Calculations on NbNiAl2 (I-4m2) with PBE yield a lattice constant a of 3.805 Å, a lattice constant c of 8.198 Å, a density of 5.751 g/cm³, a mean distance to the nearest neighbour of 2.691 Å and a shortest distance between two atoms of 2.691 Å.